Computed values

Nb2CoSi2 [Immm]
functional: r2SCAN
resistivity times mean free path along worst axis: 20.8 ×10⁻¹⁶ Ω m²
spin polarisation of current: 0.0 %

B₂Pd₁₃Y₃ [P6/mmm]
functional: r2SCAN
resistivity times mean free path along worst axis: 19.4 ×10⁻¹⁶ Ω m²

Ir₂NZr₆ [P2₁/c]
functional: r2SCAN
resistivity times mean free path along worst axis: 38.2 ×10⁻¹⁶ Ω m²

Cu₂GaSr [R3̄m]
functional: r2SCAN
resistivity times mean free path along worst axis: 47.3 ×10⁻¹⁶ Ω m²

Al₄Cu₃Pd [P4/mmm]
functional: r2SCAN
resistivity times mean free path along worst axis: 25.9 ×10⁻¹⁶ Ω m²

P₃STh₄ [R3̄m]
functional: r2SCAN
resistivity times mean free path along worst axis: 14.6 ×10⁻¹⁶ Ω m²

Sn₄Sr₃ [Immm]
functional: r2SCAN
resistivity times mean free path along worst axis: 50.5 ×10⁻¹⁶ Ω m²

NSSc₄Se₂ [P2/m]
functional: r2SCAN
resistivity times mean free path along worst axis: 50.2 ×10⁻¹⁶ Ω m²

Ca₂Ga₆Ir [C2/m]
functional: r2SCAN
resistivity times mean free path along worst axis: 27.9 ×10⁻¹⁶ Ω m²

La₆P₂Sb₃Se [C2/m]
functional: r2SCAN+rVV10
resistivity times mean free path along worst axis: 50.9 ×10⁻¹⁶ Ω m²

V2RuGe [Ama2]
functional: r2SCAN
resistivity times mean free path along worst axis: 16.4 ×10⁻¹⁶ Ω m²

AuTa₂ [P4₂/mnm]
functional: r2SCAN
resistivity times mean free path along worst axis: 32.1 ×10⁻¹⁶ Ω m²